## gaseous SiCl4, from the crystal with space group P21/c, 4 formula units per primitive cell, hypothetical packing copied from the Ge analogue
rev-vdW-DF2 results
dipole moment: 0.00 D
lowest harmonic wavenumber: 138 cm-1
mean Si-Cl bond length: 2.034 Å

## CH3-terminated a-SiO2 (a proxy for SiOCH, with Si-CH3 and OH coverages of 2.8 and 1.4 nm⁻², respectively) holding the species formed in O-H* + MoO2Br2 → O-MoO2Br* + HBr, H2 adsorbed, in-plane cell area 1.45 nm²
transition-state theory on optB88-vdW//r2SCAN+rVV10 results
remark: not checked against measurements; one patch of a glass that a learned potential made; the slab may have a lower form
log10 of the rate constant of molecular desorption in s⁻¹ (150 °C): 12.3
log10 of the rate constant of molecular desorption in s⁻¹ (250 °C): 12.3
log10 of the rate constant of molecular desorption in s⁻¹ (350 °C): 12.3
log10 of the rate constant of molecular desorption in s⁻¹ (450 °C): 12.3

## N2H4* + Br* → NH2NH* + HBr* step on the (110) surface of W
rev-vdW-DF2 results
remark: not checked against measurements
reaction energy (each species adsorbed separately): 1.17 eV

## GaN (P63mc), interstitial H at the threading screw (c-type) dislocation, Burgers vector [0001], line along [0001], lowest core structure found, one defect per 10.4 Å of line
DFT (r2SCAN) results
distance from H to its nearest atom (at the core, charge +1): 1.01 Å
Löwdin charge of H (at the core, charge +1): 0.27 e
distance of its best site from the core's centre (charge +1): 1.6 Å
excess Voronoi volume of its best site in the clean core (charge +1): 2.4 %

## reaction Ru(PhEt)(chd)* → Ru(PhEt)* + chd* on Ru(0001) precovered with 7.5 NH per nm², 1.59 nm² cell, PhEt: ethylbenzene, chd: 1,3-cyclohexadiene
RPBE//rev-vdW-DF2 results
remark: DFT didn't follow the whole path
energy of the transition state relative to the gas-phase reactant: 3.54 eV

## Ga dangling bond (backed by three N) with Si in place of the Ga near the interface of SiO2 on the polar faces of GaN, 0.7 Å from the SiO2/Ga-face GaN(0001) interface (interface 1), on the GaN side
DFT (r2SCAN) results
remark: one site in one model; the same calculation in HSE06 missed its lab check
transition level above valence band of GaN (+2/+1): 1.28 eV
transition level above valence band of GaN (+1/0): 2.35 eV

## elementary step SiCl2I2* + * → SiCl2I* + I* on NiSi2(111) with Si termination
RPBE//rev-vdW-DF2 results
energy of the transition state relative to the gas-phase reactant: 0.90 eV

## HfZrO4 (Pc), Au on Hf's site, polar orthorhombic phase, Hf and Zr in alternate (001) planes, charge +1, atom: O with 1 Hf at 2.02 Å and 2 Zr at 2.02 to 2.14 Å, 2.9 Å from the defect
PBEsol ΔSCF on r2SCAN geometries results
remark: such values missed their lab check
core-level O 1s binding-energy shift (relative to the same site in the perfect crystal): -0.44 eV
core-level O 1s binding-energy shift (relative to the mean over O's sites in the perfect crystal): -0.21 eV

## CO2 adsorbate on a bare m-HfO2(-111) slab, 0.76 intact molecules per nm²
RPBE-D3//r2SCAN+rVV10 results
adsorption energy (negative if bound): -0.54 eV

## NbSe3 (P21/m), relaxed using the r2SCAN functional, b the shortest axis and c the longest
PBEsol + Boltzmann transport with a constant mean free path results
remark: the same calculation in r2SCAN missed its lab check; without dispersion, so weakly bound layers or chains may lie too far apart; so anisotropic that a polycrystal's value can lie far from the mean; numerically unsure, as it hardly conducts in one direction
apparent carrier density from the size of the mean Hall coefficient at 295 K: 0.137 ×10²² cm⁻³

## first transition state in the aqueous cleavage of the Si-C bond of Si(OH)3-CH3 (a cluster model of a low-k organosilicate) by F⁻ with NH4⁺, 3 further explicit waters, etchant at 1 mol/L, its parts already together, associative path; at this point: Si-F forms
ωB97M-V/SMD//B3LYP-D4 results
Si-C Wiberg bond order (bond to the leaving group): 0.79
intrinsic atomic orbital charge on the central Si: 1.82 e
intrinsic atomic orbital charge on the leaving C: -0.93 e
Si-F Wiberg bond order (forming bond): 0.19

## α-Al2O3 (R-3c), arsenic-for-oxygen substitution, charge-state-specific ground-state geometry
DFT (r2SCAN) results
remark: not checked against measurements
transition level above valence band (+1/0): 2.91 eV
pressure coefficient of the transition level's height above the valence band (+1/0): 1 meV/GPa
pressure coefficient of the transition level's depth below the conduction band (+1/0): 49 meV/GPa

## Si (Fd-3m), ordered alloy with In on 1 of 16 Si sites, neutral Si15In cell of symmetry F-43m, in shear on (111) along [11-2], other stresses relaxed
RPBE results
remark: not checked against measurements; earlier instabilities weren't tested
ideal shear strength (first peak of the true stress): 6.21 GPa
engineering shear strain at the peak stress: 28 %
change in the ideal shear strength from the pure host's: -20.4 %

## underdense amorphous InGaZnO4 of density 4.75 g/cm³, Zn atom (bonded to 4 O at 1.91 to 2.13 Å), non-defective cell, melt-quench realization 2
LAK on r2SCAN geometries results
remark: such values missed their lab check; a learned potential made the glass
quadrupole coupling C_Q of ⁶⁷Zn: 23.5 MHz

## Si0.5Ge0.5(100) 2×1 with a single H bonded to each dimer atom, etch step (*Ge)2(*SiH)Ge(OH) + H2O(g) → (*Ge)2Ge(OH)2 + *SiH2 (H2O breaking the Ge-Si dimer bond), 1.22 nm² slab cell
rev-vdW-DF2//r2SCAN+rVV10 results
remark: r2SCAN+rVV10 missed its lab check on barriers; one random arrangement of the alloy
activation barrier (from the adsorbed state): 1.32 eV
transition-state energy (relative to the separated reactants): 0.88 eV
reverse barrier: 1.18 eV

## amorphous In2O3, In atom (bonded to 6 O at 2.08 to 2.50 Å), defect-free, quenched sample 1
HSE06 on r2SCAN geometries results
remark: such values missed their lab check, which had only other elements; a learned potential made the glass
quadrupole coupling C_Q of ¹¹⁵In: 208 MHz

## O3 on CH2CHCH2-precovered Rh(111) (2.0 CH2CHCH2/nm²), slab cell with a surface area of 1.01 nm²
rev-vdW-DF2 results
remark: this method missed its lab check on clean surfaces; a stray imaginary mode, so a lower structure may lie near; an adsorbed state may be short-lived; it may split as it lands
adsorption energy (negative if bound): -2.86 eV

## W(110)/wz-AlN(0001)/W(110) heterostructure under short-circuit conditions, single-domain slab with 12 cation planes, bcc tungsten strained to fit it, atomically abrupt interfaces
PBEsol with a finer k-mesh on r2SCAN+rVV10 geometries results
remark: the same calculation in r2SCAN+rVV10 missed its lab check; includes any change in the interface's bonding
change in the electron barrier on polarization switching (pointing away from the electrode minus toward it): -0.74 eV

## CNH* → NH* + C* on Mo(111)
harmonic transition-state theory on r2SCAN+rVV10//rev-vdW-DF2 results
remark: the same calculation in rev-vdW-DF2 missed its lab check on barriers
log10 of the forward rate constant in s⁻¹ (200 °C): 6.7
log10 of the forward rate constant in s⁻¹ (300 °C): 7.8
log10 of the forward rate constant in s⁻¹ (400 °C): 8.6
log10 of the backward rate constant in s⁻¹ (300 °C, per site at unit coverages): 3.4

## formation of SiF(GeH3)3 and H2 from HF and SiH(GeH3)3 in aqueous solution, 1 mol dm⁻³ in pure water, undissociated forms, no explicit solvent
r2SCAN-D4/SMD//B3LYP-D4 results
remark: checked against only a few measurements; the continuum hydrates HF too weakly
Gibbs energy of reaction at 25 °C: -76.3 kJ/mol

## YAG (Al5O12Y3) (Ia-3d), gallium-for-yttrium substitution
r2SCAN with HSE06 band edges + a polaron self-interaction correction results
zero phonon line (electron capture at charge +1): 4.87 eV
relaxation energy (electron capture at charge +1): 1.35 eV
mean phonon energy (electron capture at charge +1): 64 meV
lower bound on the Huang Rhys factor (electron capture at charge +1): 21.0
classical barrier to nonradiative capture (electron capture at charge +1): 2.28 eV
emission width at 300 K (electron capture at charge +1): 0.76 eV

## 180° DW on (010) in o-ZrO2 (Pca21), tetragonal pattern unchanged across the wall, polar layers lined up, nonpolar axes a and b strained by -3% and 0%, respectively
DFT-PBEsol results
remark: not checked against measurements; the wall didn't survive in r2SCAN+rVV10; the cell's two walls differ
wall energy: 217.7 mJ/m²

## V_O near the a-HfO2/a-InGaZn4O7 interface, 0.6 Å into the amorphous InGaZn4O7 from interface 1, total charge +2, reaction: H in the O vacancy + H on a nearby anion → the vacancy + H2
hybrid DFT (HSE06) results
remark: one path at one site in one model; the products have a lower arrangement; not checked against measurements
reverse barrier: 0.04 eV
reaction energy (final less initial state): 0.82 eV

## gas-phase reaction Hf(CH3)2Cp2 + HOSiH2OSiH2OH → Hf(OSiH2OSiH2OH)(CH3)Cp2 + CH4, second reactant: a molecular model of a pair of neighbouring silanols; surface modeled: silica
ωB97X-D3(BJ) results
reaction entropy at 298 K and 1 bar: -64.0 J/(mol K)
zero-point contribution to the reaction enthalpy: 3.5 kJ/mol